First-principles data

HCl-dosed clean amorphous HfO2, 7.5 HCl/nm², recoil ejection of H2O from the surface, kick along the outward normal to the group H2O as a whole, which has no covalent bonds to the surface and whose O lies 0.14 Å below the highest atom, 1.19 nm² cell at 0 K, one trajectory after a recoil of 0.671 eV / r2SCAN molecular dynamics (remark: may be off, as the trajectory didn't conserve energy well; a learned potential made the glass) / magnetic moment within the H2O's atomic spheres (at 20.8 fs) 0.00 μB / magnetic moment within the H2O's atomic spheres (at 43.3 fs) 0.00 μB / magnetic moment within the H2O's atomic spheres (at 71.8 fs) 0.00 μB / magnetic moment within the H2O's atomic spheres (at 104.8 fs) 0.00 μB